| crystal | system | theory | remark | Ea(molecular desorption, 250 °C) in the Arrhenius rate law [eV] | base-10 logarithm of the rate constant for desorption of the intact molecule in s⁻¹ at 150 °C | base-10 logarithm of the rate constant for desorption of the intact molecule in s⁻¹ at 250 °C | base-10 logarithm of the rate constant for desorption of the intact molecule in s⁻¹ at 350 °C |
|---|---|---|---|---|---|---|---|
| amorphous SiO2 with 4.1 OH/nm² | methoxo(methyl)bis(methylcyclopentadienyl)hafnium adsorbed on a full inhibitor layer of butylphosphonic acid (bound by BuPO3H2 + OH* → PC4H10O3* + H2O; 3.4 per nm²), less one molecule per cell,, surface cell area 1.45 nm² | transition-state theory on rev-vdW-DF2//r2SCAN+rVV10 | not checked against measurements; a better pose may have been missed; one patch of a glass that a learned potential made; the slab has a lower form; with estimated vibrations | 0.73 | 10.1 | 11.8 | 12.9 |